boron nitride in F-43m, No. 216, Ni-on-B substitution (Ni_B), overall spin moment 2 μB when the defect charge is +1, 3 μB when it is 0; HSE06 (remark: such energies were too low in their lab check); vertical emission energy if radiative (electron capture at charge +1) 5.25 eV; vertical photoionization energy (hole release from charge +1) 0.54 eV
m-hafnium oxide, defect pair of a Hf vacancy and a W-on-Hf substitution (V_Hf–W_Hf), overall spin moment 0 μB when the defect charge is 0, 1 μB when it is -1; r2SCAN (remark: one charge is never the lowest (negative U); such energies were too low in their lab check); vertical emission energy if radiative (electron capture at charge 0) 0.70 eV
zinc telluride in F-43m, No. 216, Te vacancy (V_Te), overall spin moment 0 μB when the defect charge is +2, 1 μB when it is +1; HSE06 (remark: one charge is never the lowest (negative U); such energies were too low in their lab check); vertical emission energy if radiative (electron capture at charge +2) 0.09 eV; vertical photoionization energy (electron release from charge +1) 1.66 eV; vertical emission energy if radiative (hole capture at charge +1) 0.59 eV; vertical photoionization energy (hole release from charge +2) 2.16 eV
HZO in Pc, No. 7, N-on-O substitution (N_O), on the O site with 2 Hf + 2 Zr neighbours at a mean 2.19 Å, and after electron capture on the O site with 2 Hf + 2 Zr neighbours at a mean 2.19 Å, net spin 0 μB at charge +5 and 1 μB at charge +4, metastable at charge +4; HISS (remark: it has rearranged away from the named sites; one charge is never the lowest (negative U); an unsure charge correction; a lower structure may be missing; the host also self-traps holes; such values missed their lab check); vertical emission energy if radiative (hole capture at charge +4) 3.06 eV; vertical photoionization energy (hole release from charge +5) 5.91 eV
zinc-blende indium phosphide, Tc-on-In substitution (Tc_In), overall spin moment 1 μB when the defect charge is +1, 0 μB when it is 0; r2SCAN (remark: such energies were too low in their lab check); vertical emission energy if radiative (electron capture at charge +1) 0.68 eV; vertical photoionization energy (electron release from charge 0) 0.86 eV; vertical emission energy if radiative (hole capture at charge 0) 0.17 eV; vertical photoionization energy (hole release from charge +1) 0.35 eV
zinc-blende gallium phosphide, H interstitial defect (H_i), net spin moment: 1 μB for charge 0, 0 μB for charge -1, metastable defect configuration for charge -1; HSE06 (remark: one charge is never the lowest (negative U); such energies were too low in their lab check); vertical emission energy if radiative (electron capture at charge 0) 0.37 eV; vertical photoionization energy (electron release from charge -1) 0.91 eV; vertical emission energy if radiative (hole capture at charge -1) 1.35 eV; vertical photoionization energy (hole release from charge 0) 1.88 eV
4H-silicon carbide in P6_3mc, No. 186, defect pair of a F interstitial defect and a Mg-on-Si substitution (F_i–Mg_Si), hexagonal Si site, spin moment 1 μB in charge state -2 and 0 μB in charge state -3; HISS (remark: one charge is never the lowest (negative U); the pair isn't bound at some charges; such values missed their lab check); vertical emission energy if radiative (electron capture at charge -2) 0.36 eV; vertical photoionization energy (electron release from charge -3) 1.90 eV; vertical emission energy if radiative (hole capture at charge -3) 1.78 eV; vertical photoionization energy (hole release from charge -2) 3.32 eV
rutile titanium dioxide in P4_2/mnm, No. 136, Cu-on-Ti substitution (Cu_Ti), overall spin moment 2 μB when the defect charge is -1, 1 μB when it is -2; HSE06 (remark: depends on the cell's size; such energies were too low in their lab check); vertical emission energy if radiative (electron capture at charge -1) 1.69 eV; vertical photoionization energy (electron release from charge -2) 3.37 eV
wurtzite gallium nitride, defect pair of a Ga vacancy and an In-on-Ga substitution (V_Ga–In_Ga), overall spin moment 2 μB when the defect charge is +1, 3 μB when it is 0; HSE06 (remark: the same atoms are lower as another defect; may be a broken-symmetry spin state; the spin is unsure; such energies were too low in their lab check); vertical emission energy if radiative (electron capture at charge +1) 2.18 eV; vertical photoionization energy (electron release from charge 0) 3.01 eV; vertical emission energy if radiative (hole capture at charge 0) 0.20 eV; vertical photoionization energy (hole release from charge +1) 1.03 eV
c-silicon, defect pair of a Na interstitial defect and C on a lattice site (Na_i–C_Si), overall spin moment 1 μB when the defect charge is 0, 0 μB when it is -1; HSE06 (remark: one charge is never the lowest (negative U); the pair isn't bound at some charges; such energies were too low in their lab check); vertical emission energy if radiative (electron capture at charge 0) 0.22 eV; vertical photoionization energy (electron release from charge -1) 0.61 eV; vertical emission energy if radiative (hole capture at charge -1) 0.53 eV; vertical photoionization energy (hole release from charge 0) 0.92 eV
diamond (carbon), Y on a lattice site (Y_C), overall spin moment 1 μB when the defect charge is 0, 0 μB when it is -1; HISS (remark: such values missed their lab check); vertical emission energy if radiative (electron capture at charge 0) 2.89 eV; vertical photoionization energy (electron release from charge -1) 3.69 eV; vertical emission energy if radiative (hole capture at charge -1) 2.33 eV; vertical photoionization energy (hole release from charge 0) 3.13 eV
m-zirconia, Cu-on-Zr substitution (Cu_Zr), overall spin moment 1 μB when the defect charge is -2, 0 μB when it is -3; HISS (remark: the host also self-traps holes; such values missed their lab check); vertical emission energy if radiative (hole capture at charge -3) 3.57 eV; vertical photoionization energy (hole release from charge -2) 5.96 eV
ceria (CeO2), Sc-on-Ce substitution (Sc_Ce), overall spin moment 1 μB when the defect charge is 0, 0 μB when it is -1; r2SCAN (remark: such energies were too low in their lab check); vertical emission energy if radiative (electron capture at charge 0) 0.92 eV; vertical photoionization energy (hole release from charge 0) 1.31 eV
α-alumina, Co-on-Al substitution (Co_Al), net spin moment: 0 μB for charge 0, 1 μB for charge -1, metastable defect configuration for charge -1; DD-r2SCAN (remark: a lower electronic state was found; such values missed their lab check); vertical emission energy if radiative (electron capture at charge 0) 4.06 eV; vertical photoionization energy (electron release from charge -1) 7.45 eV; vertical emission energy if radiative (hole capture at charge -1) 2.70 eV; vertical photoionization energy (hole release from charge 0) 6.09 eV
wurtzite AlN in P63mc, As on Al's site, net spin 0 μB at charge +2 and 1 μB at charge +1; DD-r2SCAN (remark: one charge is never the lowest (negative U); such values missed their lab check); vertical emission energy if radiative (electron capture at charge +2) 1.10 eV; vertical photoionization energy (electron release from charge +1) 4.38 eV; vertical emission energy if radiative (hole capture at charge +1) 2.27 eV; vertical photoionization energy (hole release from charge +2) 5.55 eV
beta-Si3N4 in P63/m, B on Si's site next to C on Si's site, net spin 1 μB at charge 0 and 0 μB at charge -1, in a metastable form at charge 0; HSE06 (remark: the pair isn't bound at some charges; such energies were too low in their lab check); vertical emission energy if radiative (electron capture at charge 0) 4.06 eV; vertical photoionization energy (hole release from charge 0) 1.71 eV
hexagonal lanthanum oxide, Cr-on-La substitution (Cr_La), overall spin moment 3 μB when the defect charge is 0, 4 μB when it is -1; DD-r2SCAN (remark: the host also self-traps holes; such values missed their lab check); vertical emission energy if radiative (hole capture at charge -1) 1.62 eV; vertical photoionization energy (hole release from charge 0) 5.39 eV
IGZO in P2/m, No. 10, defect pair of an In vacancy and a Mg-on-Zn substitution (V_In–Mg_Zn), cation-ordered structure, In site coordinated by 6 O, average distance 2.19 Å, total magnetic moment 1 μB for q = 0 and 2 μB for q = -1, metastable configuration for q = 0; HSE06 (remark: the same atoms are lower as another defect; may be a broken-symmetry spin state; the pair isn't bound at some charges; depends on the cell's size; such energies were too low in their lab check); vertical emission energy if radiative (electron capture at charge 0) 2.05 eV; vertical photoionization energy (hole release from charge 0) 0.97 eV
c-indium oxide, Ru-on-In substitution (Ru_In), In site surrounded by 6 O atoms averaging 2.18 Å away, m_tot(q = +2) = 3 μB, m_tot(q = +1) = 2 μB; HSE06 (remark: the host also self-traps holes; such energies were too low in their lab check); vertical emission energy if radiative (hole capture at charge +1) 0.62 eV; vertical photoionization energy (hole release from charge +2) 2.06 eV
tetragonal strontium titanate, Ru-on-Ti substitution (Ru_Ti), overall spin moment 2 μB when the defect charge is 0, 1 μB when it is -1; HISS (remark: depends on the cell's size; may include a distortion of the host itself; such values missed their lab check); vertical emission energy if radiative (electron capture at charge 0) 0.37 eV; vertical photoionization energy (electron release from charge -1) 2.27 eV; vertical emission energy if radiative (hole capture at charge -1) 1.78 eV; vertical photoionization energy (hole release from charge 0) 3.68 eV
hafnon (hafnium silicate), Y-on-Hf substitution (Y_Hf), overall spin moment 1 μB when the defect charge is 0, 0 μB when it is -1; HSE06 (remark: depends on the cell's size; such energies were too low in their lab check); vertical emission energy if radiative (electron capture at charge 0) 5.25 eV; vertical photoionization energy (hole release from charge 0) 1.99 eV
alpha-quartz SiO2 in P3221, Ga on Si's site next to Zr on Si's site, net spin 1 μB at charge 0 and 0 μB at charge -1; r2SCAN (remark: the pair isn't bound at some charges; such energies were too low in their lab check); vertical emission energy if radiative (electron capture at charge 0) 4.25 eV; vertical photoionization energy (hole release from charge 0) 2.36 eV
calcium fluoride in Fm-3m, No. 225, O-on-F substitution (O_F), overall spin moment 1 μB when the defect charge is 0, 0 μB when it is -1; HISS (remark: such values missed their lab check); vertical emission energy if radiative (electron capture at charge 0) 3.35 eV; vertical photoionization energy (electron release from charge -1) 7.40 eV; vertical emission energy if radiative (hole capture at charge -1) 3.20 eV; vertical photoionization energy (hole release from charge 0) 7.24 eV
β-gallium oxide, defect pair of a native O interstitial and a H interstitial defect (O_i–H_i), overall spin moment 1 μB when the defect charge is +2, 0 μB when it is +1; HSE06 (remark: the pair isn't bound at some charges; such energies were too low in their lab check); vertical emission energy if radiative (electron capture at charge +2) 1.55 eV